When Zr₂S₃Se [Pm] is calculated with vdW-DF3-opt1 (remark: without LO-TO splitting), the highest optical phonon frequency at Γ is 318 1/cm.
When HgInSe [P-6m2] is calculated with TPSS (remark: doubtful: the gap is so narrow that the bands may be inverted), the conduction-band effective mass is 0.55 m0.
We ran evGW0@r2SCAN on ullmannite-type IrSbSe [P2₁3] and found that its calculated electronic band gap is 1.46 eV.
When L11 PdPt [R-3m] is calculated with PBEsol+DMFT, the max. long-lived d moment (PM state) is 0.096 Bohr magnetons, the largest equal-time local magnetic moment of any d shell is 0.742 Bohr magnetons and the mass enhancement m*/m is 1.085.
When Ru₂Si [Fm-3m] is calculated with HISS, the volume per atom is 14.1 Å^3/atom.
When WPdNi [Cmcm] is calculated with DFT-PBEsol (remark: without LO-TO splitting), the highest optical phonon frequency at Γ is 278 1/cm.
When In₄Sb₃P [Cm] (+2% uniaxial deformation along [001]) is calculated with DFT (r2SCAN) (remark: doubtful: differences from other cells or methods may come from unequal k-meshes, smearings or other settings; without LO-TO splitting), the highest optical phonon frequency at Γ is 279 1/cm.
When ZrNb₂N₃ [R32] is calculated with WC, the calculated electronic band gap is 0.00 eV.
We ran DD-r2SCANH on LuAt3 [Cmcm] (on the lattice of LaAt3) and found that its calculated Eg^dir is 2.613 eV.
When Ni₉CdIn₂ [P-3m1] is calculated with PBEsol+DMFT, the calculated electronic band gap is 0.00 eV.
We ran PET-MAD-S 1.6 (machine-learned potential) on LiVN₂ [I-42d] and found that its lowest zone-centre optic mode frequency (negative when imaginary) is 253.0 1/cm.
We ran DFT-PBEsol on Mg₄Al₃GaAs₄O₄ [P1] and found that its formation enthalpy is -1.41 eV/atom.
We ran B3LYP on 2H-SiC [P63mc] and found that its calculated electronic band gap is 4.00 eV. In experiments on it, the band gap is 3.2 eV (2H).
We ran DFT (r2SCAN) on CaRh₂Zn₂B [P4/mmm] and found that its DOS within ~0.2 eV of EF is 0.346 states/eV per atom, its intraband plasma frequency ωp (isotropic average) is 4.131 eV, its in-plane Drude plasma frequency is 4.028 eV, its Drude plasma energy ħω_p along the c axis is 4.328 eV, its direction-averaged resistivity scaling figure of merit (ρ0λ) is 15.91 10⁻¹⁶ Ω m² and its ab-plane ρ × λ is 16.44 10⁻¹⁶ Ω m².
We ran MACE-MPA-0 (machine-learned potential) on Cs3PS3 [R3m] and found that its lowest zone-centre optic mode frequency (negative when imaginary) is 34.10 1/cm.
We ran optB88-vdW on In₃AlP₃Sb [Pmm2] (remark: doubtful: it includes the strain energy of another functional's geometry) and found that its formation enthalpy is -0.25 eV/atom.